DFT results

non-crystalline In–Ga–Zn oxide with [In]:[Ga]:[Zn] = 1:3:6, In atom (bonded to 5 O at 2.07 to 2.34 Å), defect-free, quenched sample 7 by HSE06 on r2SCAN geometries (remark: such values missed their lab check, which had only other elements; a learned potential made the glass) => ¹¹⁵In quadrupole coupling C_Q (eQV_zz/h) 231 MHz
near-interface O vacancy in HfO$_{2}$/Si(001), 6.5 Å into the amorphous HfO2 from interface 1, the upper (001) face of Si against HfO2, total charge 0, reaction: the O vacancy + H2 → 2 H on its cations by HSE06 (remark: one path at one site in one model; the H2 is bound to the site; not checked against measurements) => energy of the reaction-path end point relative to the neutral site and H$_{2}$ at infinite separation -1.24 eV
non-crystalline In–Ga–Zn oxide with [In]:[Ga]:[Zn] = 1:2:1, In atom (bonded to 6 O at 2.15 to 2.30 Å), defect-free, quenched sample 6 by r2SCAN (remark: such values missed their lab check, which had only other elements; a learned potential made the glass) => ¹¹⁵In quadrupole coupling C_Q (eQV_zz/h) 199 MHz, EFG asymmetry parameter η 0.34
non-crystalline In–Ga–Zn oxide with [In]:[Ga]:[Zn] = 3:2:1, O atom (bonded to 2 In, 1 Ga and 1 Zn; 3.84 Å from the defect) at an O vacancy (charge +2; the missing O was bonded to 2 In, 1 Ga and 1 Zn; nearest metals In at 2.3 Å, In at 2.3 Å, Ga at 2.3 Å, Zn at 2.4 Å and Ga at 3.6 Å) by LAK on r2SCAN geometries (remark: such values missed their lab check; a learned potential made the glass; includes a lasting rearrangement of the glass) => NQCC C_Q for ¹⁷O -3.19 MHz